Computed values

Calculations on a Si dangling bond (backed by three Si) with Al in place of the Si near the interface of SiO2 on Si0.75Ge0.25(001) strained to Si (0.8 Å into the Si0.75Ge0.25 from interface 2) with DFT (r2SCAN) (remark: one site in one model; shallow levels aren't counted) yield a charge state stable throughout the band gap of Si0.75Ge0.25 of 0.00 e.